First-principles data

According to PBEsol + Boltzmann transport with a constant mean free path, L21 GaPd2Sc (r2SCAN structure) (remark: the same calculation in r2SCAN missed its lab check; the lattice has imaginary phonons at 295 K in one or more functionals) has an apparent carrier concentration from the magnitude of the mean Hall coefficient at 295 K of 5.79 ×10²² cm⁻³ and a Hall mobility per nm of mean free path at 295 K of 1.13 cm²/(V s).
At the PBE0-D3(BJ)//ωB97X-D3(BJ) level, the gas-phase ion-pair formation e⁻ + SnH2Cl2 → SnHCl2⁺ + H⁻ + e⁻ (remark: not checked against measurements) shows a thermochemical threshold at 0 K of 10.56 eV.
According to HSE06-D3(BJ)//r2SCAN+rVV10, the reaction [C2F3O2]* + Ru(EtCp)2 → EtCp* + [C2F3O2]Ru(EtCp) (Ru(EtCp)2 = bis(ethylcyclopentadienyl)ruthenium) at a full inhibitor layer of CF3COOH (bound by CF3COOH + OH* → C2O2F3* + H2O; 3.4 per nm²), less one molecule per cell, on amorphous SiO2 with 4.1 OH per nm² (1.45 nm² cell) (remark: not checked against measurements; one patch of a glass that a learned potential made; the separated products may be too high; the slab has a lower form) has a reaction energy between isolated reactants and isolated products of 2.72 eV.
At the HSE06-D3(BJ)//r2SCAN+rVV10 level, the reaction N-H* + MgCp2 → N-Mg(C5H5)* + CpH (first ligand exchange) on β-Si3N4(0001) terminated with 6.0 NH2 and 6.0 NH groups per nm² (1.50 nm² cell) (remark: not checked against measurements; includes a rearrangement after desorption) shows an energy required to desorb the gaseous product of -0.24 eV.
At the PBE0-D3(BJ)//ωB97X-D3(BJ) level, the process e⁻ + Rh(CO)(NO) → Rh(NO)⁻ + CO (DEA, gas phase) (remark: not checked against measurements) shows a thermochemical threshold at 0 K of 1.11 eV.
At the dielectric-dependent range-separated hybrid r2SCAN level, an adatom of B on free-standing monolayer h-BN (remark: such values missed their lab check) shows a trap level Et − Ev (+/0) of 3.15 eV, a (+1/0) charge transition level relative to the vacuum level of -4.70 eV, a trap level Et − Ev (0/-) of 5.71 eV and a (0/-1) charge transition level relative to the vacuum level of -2.14 eV.
According to DD-PBE0 on HSE06 geometries, the Va_Si-Va_C associate in 3C-silicon carbide in F-43m (3C polytype, charge +1, spin 3/2, about C3v symmetry, nucleus: Si with 4 C at 1.85 to 1.89 Å, 1.85 Å from the atom with the most spin, mean of 3 alike) (remark: a state with opposed spins is lower; not HSE06's ground state; the isotropic part lacks core polarization) has an isotropic ²⁹Si hyperfine parameter A_iso of 10.1 MHz and a silicon-29 dipolar hyperfine coupling constant (A∥ − A_iso)/2 of 0.08 MHz.
According to DFT-r2SCAN, an O atom (bonded to 2 Ga and 2 Zn; to 2 Ga and 1 Zn without the defect; 3.80 Å from the defect) at interstitial H (charge +1; as a hydroxyl; nearest metals Zn at 2.3 Å, Zn at 2.6 Å, Zn at 2.6 Å, Zn at 2.7 Å and Ga at 2.8 Å) in a-InGaZnO4 (remark: such values missed their lab check; a learned potential made the glass) has a ¹⁷O quadrupolar coupling constant C_Q of 1.59 MHz and an EFG asymmetry parameter η of 0.49.